Computed values

DFT (PBEsol) run on Sr₃TiFe₂O₉ [P4/mmm, #123] finished: density of states within about 0.4 eV of the Fermi level = 0.202 states/eV per atom, spin polarisation near the Fermi level = -32.56 %, largest spin moment on one atom = 2.669 μB
optPBE-vdW run on cubic Laves phase YCo₂ [Fd-3m, #227] (remark: doubtful: the cell isn't fully relaxed) finished: density of states within about 0.2 eV of the Fermi level = 1.256 states/eV per atom, spin polarisation near the Fermi level = -41.99 %, largest spin moment on one atom = 0.997 μB
HSE06 hybrid DFT run on Sn₃MgO₄ [Amm2, #38] finished: calculated smallest direct gap = 2.934 eV
r2SCAN+D3(BJ) run on C₃H₇NO₂ [P-1, #2], at 2 GPa finished: calculated smallest direct gap = 6.500 eV